Q: What does v2-sregTM give for trigonal Nb<sub>3</sub>CoNi<sub>2</sub>Si<sub>3</sub> [P3m1, trigonal] (-0.5% biaxial strain in the (0001) plane)?
A: The calculated bandgap is 0.0 eV.

Task: estimate the vdW-DF result for rhombohedral Na<sub>5</sub>H<sub>4</sub>F [R-3m, rhombohedral] (+0.5% biaxial strain in the (0001) plane).
Answer: m<sub>e</sub>* 0.54 m_0

Q: What does PET-OMat-S (machine-learned potential) give for tetragonal ordered GeSe<sub>0.5</sub>Te<sub>0.5</sub> [P4/mmm, tetragonal]?
A: The polycrystalline shear modulus in the Voigt-Reuss-Hill approximation is 31.18 GPa, the Young's modulus (Voigt–Reuss–Hill average) is 78.09 GPa, the C11 is 92.50 GPa, the C12 is 56.27 GPa, the C13 is 8.69 GPa and the C33 is 140.6 GPa.

Task: estimate the SevenNet-l3i5 (machine-learned potential) result for Cd6Zn [R-3].
Answer: C44 3.58 GPa, Poisson's ratio from the Hill-averaged bulk and shear moduli 0.416, polycrystalline longitudinal sound velocity 2.347 km/s, polycrystalline transverse sound velocity 0.890 km/s and Debye temperature from elastic constants 107.1 K

Q: What does PBEsol give for cubic WRhCoCu [F-43m, cubic] (remark: doubtful: the cell is unstable against strain in DFT)?
A: The C11 is 198.4 GPa, the C12 is 287.8 GPa and the C44 is 116.0 GPa.

Q: What does MACE-MPA-0 (machine-learned potential) give for trigonal Fe<sub>9</sub>Al<sub>2</sub>Ge [P-3m1, trigonal]?
A: The lowest optical phonon frequency at Γ (imaginary shown as negative) is 110.2 cm^-1.

Task: estimate the HSE12 result for tetragonal MgLiP [P4/nmm, tetragonal] (remark: without LO-TO splitting).
Answer: highest phonon wavenumber at q = 0 (without LO–TO splitting) 465 cm^-1

Q: What does r²SCAN give for Al5P2As2Sb [C2]?
A: The theoretical density is 3.380 g/cm³, the average nearest-neighbor distance is 2.422 Å, the cell length a is 12.70 Å, the unit-cell edge length b is 5.693 Å, the c-axis lattice parameter is 8.984 Å and the lattice angle β of the conventional cell is 134.9 degrees.